## SnPt2Se6 in P-3m1, neutral Sn-on-Pt antisite, 36-atom cell
LDA results
remark: doubtful: the average over energy may be far from the value at the Fermi level itself, and can even change the other way
electronic DOS in a window of about ±0.4 eV centered on the Fermi energy: 0.169 states/eV per atom

## TiMoS2Se2 in P3m1, neutral Mo interstitial, 24-atom cell
rVV10 results
electronic DOS in a window of about ±0.4 eV centered on the Fermi energy: 0.530 states/eV per atom

## VHf<sub>2</sub>NbC<sub>4</sub> in Pmmm, orthorhombic, nitrogen substituting for carbon (N<sub>C</sub>) (next to 4 Hf and 2 V), 12.5% N doping
SCAN results
electronic DOS in a window of about ±0.4 eV centered on the Fermi energy: 0.291 states/eV per atom

## TaVH in Cm, monoclinic
AM05 results
electronic DOS in a window of about ±0.2 eV centered on the Fermi energy: 0.620 states/eV per atom
mean Fermi velocity ⟨v<sub>F</sub>⟩: 4.462 10⁵ m/s